Computed values

[MS-B86bl] Sn₄SeS₄ (I4/m) (remark: doubtful: it includes the strain energy of another functional's geometry): ΔHf = -0.26 eV atom⁻¹
[LDA] cesium hexafluorotitanate (Fm-3m), Sb substituting for Ti (Sb_Ti), 1-in-4 replacement: theoretical maximum bandgap in the neighbourhood of the Fermi energy = 3.700 eV, theoretical gap between the highest occupied and lowest unoccupied levels = 0.436 eV
[HSE06] Rb₂PdCl₃I (Amm2): atomic volume = 36.4 Å³ per atom
[LDA] beta-HgS (F-43m), Rh substituting for Hg, 1 in 16 (remark: doubtful: the moment doesn't fit the electron count, so bands are partly filled on this k-mesh): total spin moment per cell = 2.028 μ_B, maximum local spin moment = 1.155 μ_B
[SCAN+rVV10] ZrGeO4 (I41/a), Rh substituting for Zr, 1 in 8 (remark: doubtful: it includes the strain energy of another functional's geometry): ΔE_sub = 11.42 eV
[r2SCAN] MgCdAgInS4 (Cm): Debye temperature derived from elastic moduli = 230.5 K
[PBEsol] TiW(1 1 0) surface (Cmme), 7.7 Å thin film: mean density of states in a window of roughly ±0.2 eV centred on EF = 1.285 states/eV per atom
[r2SCAN] GeSi7 (P1): unit cell dimension a = 3.868 Å, lattice constant b = 8.633 Å, unit-cell parameter c = 10.22 Å
[PBEsol+DMFT] PdNb₂S₆ (C2/m), Cl substituting for S (Cl_S) (site 1 of 3), with 16.7% chlorine: long-time d-shell moment in the paramagnet (maximum over sites) = 0.185 μ_B, largest instantaneous d-electron local moment = 1.659 μ_B
[HSE06] MgV₄O₁₀ (P-1), neutral vacant vanadium site (Va_V) (4-fold site), 30-atom supercell: theoretical maximum bandgap in the neighbourhood of the Fermi energy = 2.942 eV, theoretical gap between the highest occupied and lowest unoccupied levels = 2.942 eV, total spin moment per cell = 1 μ_B, maximum local spin moment = 0.709 μ_B
[revPBE0] ZrSn₃SSe₇ (P1), neutral Se on the Sn site (Se_Sn) (site 1 of 3), 24-atom supercell (remark: doubtful): theoretical maximum bandgap in the neighbourhood of the Fermi energy = 1.121 eV, theoretical gap between the highest occupied and lowest unoccupied levels = 1.121 eV
[r2SCAN] YSc₃Sb₄ (Cmmm): theoretical electronic band gap = 0.00 eV
[r2SCAN] Hf2CrN3 (Immm), (010) surface, 8.9 Å film: mean density of states in a window of roughly ±0.2 eV centred on EF = 0.203 states/eV per atom, spin polarization around the Fermi energy = -28.79 %, maximum local spin moment = 3.178 μ_B
[r²SCAN+D4] Cs₂ThBr₅I (I4mm), Ba substituting for Cs (Ba_Cs), 1-in-8 replacement: theoretical maximum bandgap in the neighbourhood of the Fermi energy = 3.731 eV, theoretical gap between the highest occupied and lowest unoccupied levels = 0.263 eV
[PBEsol] TlCr₅Se₈ (P-1), vanadium substituting for Cr (site 1 of 3), 1-in-10 replacement: total spin moment per cell = 29 μ_B, maximum local spin moment = 2.908 μ_B
[MACE-MPA-0 (machine-learned potential)] Y2CoNiB2N2 (P-4m2), neutral Co-on-N antisite, 32-atom cell, from the pure elements: ΔEf = 4.83 eV
[HSE06] Cd3In2GeO8 (P1), Ga substituting for Cd (site 1 of 3), 1 in 6 (remark: doubtful: it includes the strain energy of another functional's geometry): ΔE_sub = -1.77 eV
[PBEsol] BeCd₃Te₃Se (R3m): bulk modulus K = 48 GPa
[r2SCAN] Ag₃In(1 0 0) surface (Pmmn), 7.1 Å thin film: work function = 4.41 eV
[rev-vdW-DF2] Ge₂Bi₂Se₅ (P-3m1), 2D form, 1 ML: ionisation energy = 5.71 eV
[LDA] AlB2-type gadolinium diboride(11-20) surface, 8.2 Å thin film: magnetic moment per atom = 2.42 μ_B/atom
[r2SCAN] MnRuNiAl(1 1 0) surface (F-43m), 4.1 Å thin film: work function = 4.56 eV
[PBEsol] Ga₄AlSb₅ (F222), Si substituting for Sb (Si_Sb) (site 3 of 3), 1-in-15 replacement: mean density of states in a window of roughly ±0.4 eV centred on EF = 0.391 states/eV per atom
[AM05] Sr₂TiAlO₆ (Fm-3m), neutral vacant Sr site (Va_Sr), 40-atom supercell, referenced to the pure elements (remark: doubtful: it includes the strain energy of another functional's geometry): ΔEf = 8.96 eV